zinc and hafnium co-doped Al0.75Sc0.25N, rocksalt phase, at 4.17% and 4.17% of the cation sites, respectively, cell and ions relaxed to zero stress, single Al32Sc12Hf2Zn2N48 SQS cell
functional: r²SCAN+rVV10
mean qB(Al): 2.52 e
mean qB(Sc): 1.90 e
mean qB(Zn): 1.14 e
mean qB(Hf): 2.42 e
mean qB(N): -2.31 e

4H-carborundum (space group P63mc, hexagonal), C-Ti pair (C_{i}–Ti_{Si}), 4H polytype, charge -1, Cs symmetry, local vibrational mode: the highest of 3, an asymmetric C-C-Si stretch
functional: r2SCAN
harmonic vibrational frequency shift on substituting ¹³C for the defect's ¹²C: -35.7 cm^-1
¹²C→¹³C isotope shift of the harmonic frequency for one C atom 1.38 Å from the defect's C: -18.9 cm^-1

elemental ruthenium (Ru) (space group P63/mmc, hexagonal), ordered alloy with W on 1 of 16 Ru sites, charge-neutral Ru15W cell with P-6m2 symmetry, under [0001] uniaxial tensile stress, remaining stresses zero
functional: r2SCAN
length of the most stretched Ru–Ru bond at 11.2% tensile strain: 2.843 Å
length of the most stretched Ru–Ru bond at 11.9% tensile strain: 2.927 Å
length of the most stretched Ru–Ru bond at 12.5% tensile strain: 2.983 Å
length of the most stretched Ru–Ru bond at 12.8% tensile strain: 3.009 Å
length of the most stretched Ru–Ru bond at 13.1% tensile strain: 3.030 Å
length of the most stretched Ru–Ru bond at 13.4% tensile strain: 3.046 Å

amorphous In-Ga-Zn-O (In:Ga:Zn = 3:1:2), O atom (bonded to 1 In and 3 Zn; 2.72 Å from the defect) at an O vacancy with one H 2.8 Å away (charge -1; as H on metal; the missing O was bonded to 1 In, 1 Ga and 2 Zn; the metals nearest to the vacant site are Ga at 1.5 Å, In at 1.8 Å, Zn at 2.7 Å, Zn at 2.9 Å and Zn at 3.0 Å)
functional: r2SCAN
remark: such values missed their lab check; a learned potential made the glass; it may ionize in a larger cell; metals trap two of the electrons, and in HSE06 such forms are almost never as stable as charge +1
NQCC C_Q for ¹⁷O: 3.26 MHz
electric field gradient asymmetry parameter: 0.74

O vacancy near the interface of HfO2/SiO2 on Si(001) (model 2), interface 3 (2nd SiO2/HfO2) + 4.6 Å into a-HfO2, site with 3 bonded Hf
functional: r2SCAN
remark: one site in one model; one charge is only metastable; the glass itself may hold the carrier; not converged with the cell's size; the same calculation in HSE06 missed its lab check
thermodynamic transition level ε(+1/0) relative to the Si valence band maximum: 1.01 eV

gallium mononitride (GaN), Fe-Cd pair (Fe_{Ga}–Cd_{Ga}), charge -1, spin 5/2, about Cs symmetry, nucleus: Ga with 4 N at 1.90 to 1.96 Å, 3.2 Å from the atom with the most spin, mean of 2 alike
functional: r²SCAN on HSE06 geometries
e²qQ/h for ⁶⁹Ga: -10.2 MHz
net spin within the atom's Voronoi cell: 0.016 electrons

hexagonal AlTi2C (space group P63/mmc, hexagonal), Ga_{i} diffusion
functional: r2SCAN
QTAIM charge of Ga in the ground-state configuration: -2.17 e
magnetic moment of Ga in the lowest-energy state: 0 Bohr magnetons
relaxation volume in the lowest-energy state: 10.5 Å³
shortest Ga-Al distance in the lowest-energy state: 2.36 Å
shortest Ga-Ti distance in the lowest-energy state: 2.84 Å

aluminium nitride (AlN), Pd substituting for Al, charge +1, spin 1, about C3v symmetry, nucleus: Al with 4 N at 1.88 to 1.98 Å, 4.82 Å from the atom with the most spin
functional: HSE06
remark: the isotropic part lacks core polarization
smallest-magnitude principal value of the ²⁷Al hyperfine tensor: -0.06 MHz
aluminum-27 A-tensor principal value ranked second by magnitude: -0.06 MHz
aluminum-27 A-tensor principal value with the largest magnitude: 0.57 MHz